Calculated properties

amorphous Ga-Zn mixed oxide with a molar Ga-to-Zn ratio of 5:1, O atom (neighbours Ga at 1.84 Å (which has 4 O), Ga at 2.01 Å (4 O), Zn at 2.05 Å (5 O), Ga at 2.23 Å (5 O); 2.58 Å from the defect) at an O vacancy (charge +2; the missing O was bonded to 3 Ga; nearest metals Ga at 2.1 Å, Ga at 2.6 Å, Ga at 2.7 Å, Ga at 2.9 Å and Ga at 3.8 Å) | LAK on r2SCAN geometries (remark: such values missed their lab check; a learned potential made the glass; includes a lasting rearrangement of the glass) | nuclear quadrupole coupling constant C_Q of ¹⁷O 2.30 MHz | η (EFG) 0.68
amorphous In-Ga-Zn oxide (In:Ga:Zn = 1:4:1), O atom (bonded to 3 In and 1 Ga; 2.65 Å from the defect) at an O vacancy holding one H (charge -1; as H on metal; the missing O was bonded to 2 Ga; nearest metals Ga at 1.9 Å, Ga at 2.3 Å, Zn at 2.6 Å, Ga at 2.9 Å and Zn at 3.0 Å) | r2SCAN meta-GGA (remark: such values missed their lab check; a learned potential made the glass; metals trap two of the electrons, and in HSE06 such forms are almost never as stable as charge +1) | nuclear quadrupole coupling constant C_Q of ¹⁷O 2.14 MHz | η (EFG) 0.70
amorphous In-Zn oxide (In:Zn = 5:1), O atom (bonded to 4 In; 3.61 Å from the defect) at an O vacancy (charge +2; the missing O was bonded to 4 In; nearest metals In at 2.1 Å, In at 2.4 Å, In at 2.6 Å, In at 3.1 Å and In at 3.1 Å) | LAK on r2SCAN geometries (remark: such values missed their lab check; a learned potential made the glass) | nuclear quadrupole coupling constant C_Q of ¹⁷O -2.63 MHz
amorphous Ga-Zn oxide (Ga:Zn = 1:2), O atom (bonded to 2 Ga and 1 Zn; to 3 Ga and 1 Zn without the defect; 1.68 Å from the defect) at interstitial H (charge -1; as a hydroxyl; nearest metals Zn at 2.5 Å, Ga at 2.5 Å, Zn at 2.6 Å, Ga at 2.7 Å and Zn at 2.8 Å) | r2SCAN meta-GGA (remark: such values missed their lab check; a learned potential made the glass; it may ionize in a larger cell; metals trap two of the electrons, and in HSE06 such forms are almost never as stable as charge +1) | nuclear quadrupole coupling constant C_Q of ¹⁷O -3.11 MHz | η (EFG) 0.79
amorphous In-Zn mixed oxide with a molar In-to-Zn ratio of 1:2, O atom (bonded to 1 In and 3 Zn at 1.95 to 2.27 Å), quenched structure 3, no defects | r2SCAN with semicore states (remark: such values missed their lab check; a learned potential made the glass) | nuclear quadrupole coupling constant C_Q of ¹⁷O -2.40 MHz
amorphous Ga-Zn oxide (Ga:Zn = 2:1), O atom (bonded to 2 Ga and 1 Zn at 1.86 to 1.94 Å), defect-free, quenched sample 5 | r2SCAN with semicore states (remark: such values missed their lab check; a learned potential made the glass) | nuclear quadrupole coupling constant C_Q of ¹⁷O 5.98 MHz
amorphous In-Zn mixed oxide with a molar In-to-Zn ratio of 2:1, O atom (bonded to 2 In and 2 Zn; 3.53 Å from the defect) at an O vacancy holding one H (charge +1; as H on metal; the missing O was bonded to 4 In; nearest metals In at 2.1 Å, In at 2.2 Å, In at 2.4 Å, In at 2.8 Å and Zn at 3.7 Å) | r2SCAN meta-GGA (remark: such values missed their lab check; a learned potential made the glass; the structure isn't a minimum in HSE06) | nuclear quadrupole coupling constant C_Q of ¹⁷O -2.09 MHz | η (EFG) 0.58
a-InGaZnO4 (cooling rate 3 K/ps), O atom (bonded to 1 In, 1 Ga and 2 Zn; 2.79 Å from the defect) at an O vacancy holding one H (charge -1; as H on metal; the missing O was bonded to 2 Ga and 2 Zn; nearest metals Ga at 1.6 Å, Zn at 1.7 Å, Zn at 2.0 Å, Ga at 2.5 Å and Zn at 3.4 Å) | r2SCAN meta-GGA (remark: such values missed their lab check; a learned potential made the glass; it may ionize in a larger cell; metals trap two of the electrons, and in HSE06 such forms are almost never as stable as charge +1; the sign means little, as η is near 1) | nuclear quadrupole coupling constant C_Q of ¹⁷O 2.52 MHz | η (EFG) 0.93
Ga2O3 with an amorphous structure, O atom (bonded to 3 Ga; 3.61 Å from the defect) (the higher in coupling of 2 such) at interstitial H (charge -1; as a hydroxyl; nearest metals Ga at 2.3 Å, Ga at 2.5 Å, Ga at 2.7 Å, Ga at 2.8 Å and Ga at 3.0 Å) | r2SCAN meta-GGA (remark: such values missed their lab check; a learned potential made the glass; metals trap two of the electrons; includes a lasting rearrangement of the glass) | nuclear quadrupole coupling constant C_Q of ¹⁷O 5.68 MHz | η (EFG) 0.35
amorphous In-Ga-Zn oxide (In:Ga:Zn = 2:1:2), O atom (bonded to 1 Ga and 3 Zn; 3.65 Å from the defect) at interstitial H (charge -1; as H on metal; nearest metals Zn at 1.7 Å, Zn at 1.7 Å, In at 3.2 Å, In at 3.2 Å and Zn at 3.5 Å) | HSE06 on r2SCAN geometries (remark: such values missed their lab check; a learned potential made the glass; usually not the lowest form at this charge; the sign means little, as η is near 1) | nuclear quadrupole coupling constant C_Q of ¹⁷O -3.09 MHz
amorphous 2:3:1 indium-gallium-zinc oxide, O atom (bonded to 3 Ga at 1.86 to 1.93 Å), quenched structure 4, no defects | r2SCAN with semicore states (remark: such values missed their lab check; a learned potential made the glass) | nuclear quadrupole coupling constant C_Q of ¹⁷O 5.87 MHz